Simulation summary

When TiHg<sub>3</sub>O<sub>2</sub>F<sub>6</sub> (R-3m, rhombohedral) is calculated with r2SCAN + SOC, the valence-band spin splitting is 0.00 meV, the α (VB spin splitting) is 0.00 eV Å, the spin splitting Δ<sub>CB</sub> is 0.00 meV and the conduction-band spin-splitting coefficient α is 0.00 eV Å.

We ran r2SCAN+U on Mg14ZnMnO16 (Pmmm) and found that its elastic modulus c<sub>11</sub> is 299 GPa, its elastic modulus c<sub>12</sub> is 102 GPa, its elastic modulus c<sub>13</sub> is 102 GPa, its elastic modulus c<sub>22</sub> is 300 GPa, its elastic modulus c<sub>23</sub> is 102 GPa and its elastic modulus c<sub>33</sub> is 297 GPa.

When C<sub>16</sub>H<sub>16</sub> (P-4n2, tetragonal) is calculated with r2SCAN+rVV10, the conduction-band effective mass is 1.30 m₀.

We ran r2SCAN on intermetallic CaPt<sub>2</sub>Al<sub>3</sub> (P6/mmm, hexagonal) and found that its bare conduction-electron plasma energy E<sub>p</sub> is 4.59 eV, its lowest bare plasma energy over all polarisations is 3.57 eV, its lowest plasmon energy is 15.65 eV, its plasmonic FOM (−Re ε/Im ε) at 633 nm is 1.5, its solar absorptance α<sub>s</sub> (opaque) is 28 % and its visible transmittance T<sub>vis</sub> at a film thickness of 10 nm is 41 %.

We ran r2SCAN on intermetallic LiMg<sub>2</sub>Pt<sub>5</sub> (I4/mmm, tetragonal) and found that its 5d-projected local density of states at the Fermi level per eV per platinum atom is 0.56.

When ScCuGa (P63/mmc) is calculated with r2SCAN, the mean atoms-in-molecules (AIM) basin volume for Sc is 11.3 Å3, the mean atoms-in-molecules (AIM) basin volume for Cu is 17.9 Å3 and the mean atoms-in-molecules (AIM) basin volume for Ga is 19.9 Å3.

We ran r2SCAN+rVV10 on C<sub>16</sub>H<sub>8</sub>S<sub>4</sub>Se<sub>4</sub> (P-1, triclinic) and found that its energy separation between the two highest valence bands is 0.03 eV.

We ran r2SCAN on intermetallic Y<sub>6</sub>RhAg<sub>5</sub> (Cmmm, orthorhombic) and found that its elastic modulus c<sub>44</sub> is 32.2 GPa, its elastic modulus c<sub>55</sub> is 31.0 GPa and its elastic modulus c<sub>66</sub> is 26.3 GPa.

When molybdenum silicide (MoSi) (Pnma, orthorhombic) is calculated with r2SCAN, the first-neighbor distance r(Mo–Si) is 2.43 angstrom.

We ran r2SCAN on La3MgPd8 (R3m) and found that its principal EFG component V<sub>zz</sub> at the Mg site is -0.46 ×10²¹ V/m², its (V<sub>xx</sub> − V<sub>yy</sub>)/V<sub>zz</sub> at the Mg site is 0.00, its size of the Mg NMR quadrupolar coupling C<sub>Q</sub> is 2.20 MHz and its highest pure quadrupole resonance frequency of magnesium is 0.659 MHz.

We ran r2SCAN on RhInSn (I4/mmm) and found that its elastic modulus c<sub>11</sub> is 153 GPa, its elastic modulus c<sub>12</sub> is 66.0 GPa, its elastic modulus c<sub>13</sub> is 70.8 GPa, its elastic modulus c<sub>33</sub> is 176 GPa, its elastic modulus c<sub>44</sub> is 49.9 GPa and its elastic modulus c<sub>66</sub> is 37.3 GPa.

We ran r2SCAN+U+rVV10 on manganese uranium iodide (MnUI<sub>6</sub>) (P-31m, trigonal) and found that its largest local spin moment inside an integration sphere is 4.60 μ_B.

When Sc4Ag3Zn (P4/mmm) is calculated with r2SCAN, the scandium 3d occupation number per atom is 1.9, the Sc 3d-band center vs. E<sub>F</sub> (occupied states) is -1.70 eV, the silver 4d occupation number per atom is 9.7, the Ag 4d-band center vs. E<sub>F</sub> (occupied states) is -5.38 eV, the zinc 3d occupation number per atom is 9.9 and the Zn 3d-band center vs. E<sub>F</sub> (occupied states) is -7.23 eV.

We ran r2SCAN on intermetallic Hf<sub>4</sub>NbZn<sub>3</sub> (P4/mmm, tetragonal) and found that its hafnium 5d occupation number per atom is 3.4, its Hf 5d-band center vs. E<sub>F</sub> (occupied states) is -1.74 eV, its niobium 4d occupation number per atom is 4.4, its Nb 4d-band center vs. E<sub>F</sub> (occupied states) is -1.44 eV, its zinc 3d occupation number per atom is 9.9 and its Zn 3d-band center vs. E<sub>F</sub> (occupied states) is -7.27 eV.

When monoclinic Cr<sub>2</sub>NaK<sub>3</sub>O<sub>8</sub> is calculated with r2SCAN, the m*<sub>h</sub>,a is 7.2 m₀, the hole effective mass along [010] is 10 m₀ and the m*<sub>h</sub>,∥c is 16 m₀.

We ran r2SCAN+rVV10 on ThRb<sub>2</sub>Br<sub>4</sub>Cl<sub>2</sub> (C2/m, monoclinic) and found that its convex hull distance ΔE<sub>hull</sub> is 34 meV atom⁻¹, its cohesive energy (E<sub>coh</sub>) is 4.01 eV/atom, its ρ is 4.18 g/cc and its formation energy with SOC is -2.171 eV/atom.